Computed values

HSE06@PBE gives a (100) slab of K<sub>2</sub>HgO<sub>2</sub> (No. 139) (3.9 Å film) an electron affinity of 0.82 eV.
GGA-PBE gives a (100) slab of NaTaO<sub>3</sub> (No. 63) (3.6 Å film) an electron affinity of 3.65 eV.
GGA-PBE gives a nanosheet of ordered WTe<sub>0.25</sub>S<sub>1.75</sub> (remark: doubtful) an electron affinity of 5.41 eV.
DFT-LDA predicts that the (100) surface of SnGeO4 (P-421m) (9.3 Å film) has an electron affinity of 7.01 eV.
PBE+D3(BJ) predicts that a nanosheet of Sb<sub>2</sub>S<sub>3</sub> (No. 12) (1 layer) has an electron affinity of 4.71 eV.
GGA-PBE predicts that a (100) slab of polar orthorhombic ZrO<sub>2</sub> (5.3 Å film) (remark: doubtful: the cells may differ in a second way, such as a distortion that only some of them made, so their differences needn't come from the stated change) has an electron affinity of 3.52 eV. In the lab, ZrO2 (phase not stated) shows an electron affinity of 2.4 eV.
DFT-LDA predicts that a (010) slab of tsumgallite (HGaO<sub>2</sub>) (4.5 Å film) has an electron affinity of 5.94 eV.
PBEsol+D3 gives a (11-20) slab of ordered HgS<sub>0.5</sub>Se<sub>0.5</sub> (No. 156) (6.5 Å film) an electron affinity of 4.23 eV.
HSE gives a (0001) film of MgTiO3 (about 9 Å thick) an electron affinity of 1.53 eV.
GGA-PBEsol predicts that a (11-20) slab of ordered In<sub>0.5</sub>Ga<sub>0.5</sub>Sb<sub>0.5</sub>As<sub>0.5</sub> (No. 156) (8.7 Å film) has an electron affinity of 4.00 eV.
PBE+rVV10L predicts that a sheet of In3Al2GaSe6 (remark: doubtful) has an electron affinity of 3.94 eV.
GGA-PBE gives a (110) slab of ordered Mg<sub>0.75</sub>Zn<sub>0.25</sub>O (No. 123) (6.3 Å film) an electron affinity of 1.99 eV.
HSE predicts that a nanosheet of GaSe has an electron affinity of 3.22 eV.
PBE+D3 predicts that a sheet of Ga2TeSe (R3m) (2 layers) (remark: doubtful) has an electron affinity of 4.56 eV.
DFT-LDA predicts that a (010) slab of GeSc<sub>2</sub>SeTe<sub>3</sub> (No. 44) (5.8 Å film) has an electron affinity of 4.41 eV.
GGA-PBE gives a (100) slab of Na<sub>3</sub>PSe<sub>4</sub> (No. 114) (14.7 Å film) an electron affinity of 4.02 eV.
PBEsol+D3(BJ) gives a nanosheet of 1T-SnS<sub>2</sub> (2 layers) an electron affinity of 5.17 eV. Experimentally, SnS2 (P-3m1) has an electron affinity of 4.16 eV (single crystal, 300 K, slight surface contamination, possible band bending, XPS and IPES).
WC gives a (10-10) slab of hexagonal-diamond Ge (10.4 Å film, hydrogen-capped) an electron affinity of 3.40 eV.
optB86b-vdW gives a nanosheet of WSeS (No. 12) (1 layer) an electron affinity of 3.71 eV.
DFT-LDA gives a (11-20) slab of GaAlO<sub>3</sub> (No. 161) (7.3 Å film) an electron affinity of 5.13 eV.
GGA-PBEsol gives a (010) slab of AlBN<sub>2</sub> (No. 8) (5.4 Å film) an electron affinity of 2.96 eV.
rSCAN predicts that a sheet of HfSSe (P3m1) (1 layer) (remark: doubtful) has an electron affinity of 5.02 eV.
PBE+D3(BJ) gives a sheet of WMoS2Se2 (Pm) (2 layers) an electron affinity of 3.99 eV.
GGA-PBE gives a (10-10) slab of wurtzite Si<sub>0.5</sub>Ge<sub>0.5</sub> (No. 186) (6.8 Å film, hydrogen-capped) an electron affinity of 3.51 eV.